Computed values

[HSE06 with spin-orbit coupling where it matters, over all directions] GaGeO3 in #148: electron effective mass m* = 0.75 m_e
[r2SCAN, against HSE06's band edges] SnS2 in Fd-3m, interstitial Ni: donor depth below E_c = 0.33 eV, deepest defect transition level, from the nearer of the VBM and CBM = 0.92 eV
[r2SCAN] Ca4Al6O13 in #217 (remark: no self-trapped carrier was found): E_ST (electron) = 0.00 eV
[r2SCAN] BaCu2Sb2 in #129: K_0 = 63 GPa